DFT results

## InTa(PO₄)₂(SO₄) [Cc, no. 9], Ti-for-Ta substitution
r²SCAN with HSE06 band edges results
remark: further charges may be stable
zero-phonon line for electron capture in charge state 0: 3.37 eV
relaxation energy E_rel (electron capture, initial charge 0): 1.28 eV
mean phonon energy of the q → q − 1 electron-capture transition with q = 0: 81 meV
lower bound on the HR factor for electron capture at charge 0: 15.7
classical barrier for nonradiative electron capture in the 0 charge state: 0.85 eV
photoluminescence peak energy for radiative recombination of a conduction-band electron with the defect in charge state 0: 2.09 eV

## Ba₃Fe₂WO₉ [P6₃mc, no. 186], (10-10) surface, outermost layer BaO (out of Ba₂FeWO₂), subsurface 2 O, BaFeWO (out of Ba₂FeWO₂) and 4 O, from the bulk band edges
r²SCAN+U results
EA: 1.90 eV